Q: What does r2SCAN+SOC give for Ba3P2S8 (barium orthothiophosphate) (P-3m1, #164)?
A: The valence spin splitting is 0.00 meV, the valence spin splitting coefficient α is 0.00 eV Å, the conduction spin splitting is 0.00 meV and the conduction spin splitting coefficient α is 0.00 eV Å.

Q: What does r2SCAN+SOC give for Hg3Se2Cl2 (I213)?
A: The valence spin splitting is 4 meV and the conduction spin splitting is 0.00 meV.

Task: estimate the r2SCAN+SOC result for La2MoO12Te3 (Pnma, #62).
Answer: valence spin splitting 0.00 meV, valence spin splitting coefficient α 0.00 eV Å, conduction spin splitting 0.00 meV and conduction spin splitting coefficient α 0.00 eV Å

Task: estimate the r2SCAN+SOC result for Bi2Cs2InK (Ibam, #72).
Answer: valence spin splitting 0.00 meV, valence spin splitting coefficient α 0.00 eV Å, conduction spin splitting 0.00 meV and conduction spin splitting coefficient α 0.00 eV Å

Q: What does r2SCAN+SOC give for rosiaite-type strontium metaantimonate?
A: The valence spin splitting is 0.00 meV, the valence spin splitting coefficient α is 0.00 eV Å, the conduction spin splitting is 0.00 meV and the conduction spin splitting coefficient α is 0.00 eV Å.

Q: What does r2SCAN+SOC give for C26H24N6O4 (P-1)?
A: The valence spin splitting is 0.00 meV, the valence spin splitting coefficient α is 0.00 eV Å, the conduction spin splitting is 0.00 meV and the conduction spin splitting coefficient α is 0.00 eV Å.

Task: estimate the r2SCAN+SOC result for Ca2In2O5 (Pnma, #62).
Answer: valence spin splitting 0.00 meV, valence spin splitting coefficient α 0.00 eV Å, conduction spin splitting 0.00 meV and conduction spin splitting coefficient α 0.00 eV Å

Q: What does r2SCAN+SOC give for C10H10AgBF4N4S (P21212, #18)?
A: The valence spin splitting is 14 meV, the valence spin splitting coefficient α is 0.10 eV Å and the conduction spin splitting is 0.00 meV.

Q: What does r2SCAN+SOC give for As2Se4Sn (R-3m, #166)?
A: The valence spin splitting is 0.00 meV, the valence spin splitting coefficient α is 0.00 eV Å, the conduction spin splitting is 0.00 meV and the conduction spin splitting coefficient α is 0.00 eV Å.

Q: What does r2SCAN+SOC give for Nb2S4Sr (Pbcm, #57)?
A: The valence spin splitting is 0.00 meV, the valence spin splitting coefficient α is 0.00 eV Å, the conduction spin splitting is 0.00 meV and the conduction spin splitting coefficient α is 0.00 eV Å.

Q: What does r2SCAN+SOC give for Cs2HgK2Sb2 (R-3m, #166)?
A: The valence spin splitting is 0.00 meV, the valence spin splitting coefficient α is 0.00 eV Å, the conduction spin splitting is 0.00 meV and the conduction spin splitting coefficient α is 0.00 eV Å.

Task: estimate the r2SCAN+SOC result for CaLi4O8Si2Sr (Pbcm, #57).
Answer: valence spin splitting 0.00 meV, valence spin splitting coefficient α 0.00 eV Å, conduction spin splitting 0.00 meV and conduction spin splitting coefficient α 0.00 eV Å